First-principles data

Within r2SCAN, Sc2ZrN3 (space group P-3m1) (spin-orbit: if heavy) is found to have a ρ(300 K) for 8 nm × 8 nm wire (r2SCAN, SOC-corrected where applicable) of 31.3 uOhm cm.

Within r2SCAN, Nb3Ge2 (space group P4/mbm) is found to have a ρ(300 K) for 8 nm × 8 nm wire (r2SCAN, SOC-corrected where applicable) of 65.4 uOhm cm, an electron Drude lifetime τD at T = 300 K from r2SCAN, with spin–orbit correction if any of 5.5 fs, a ρph(77 K) from Ziman's formula (r2SCAN, with any SOC correction) of 10.24 uOhm cm, a Drude plasma frequency from r2SCAN, SOC-corrected where applicable of 3.70 eV, a (1/ρ)(dρ/dT) of the phonon-limited resistivity at 300 K in r2SCAN with any SOC correction of 0.361 % per K and a ratio of the largest to the smallest principal resistivity of 2.53.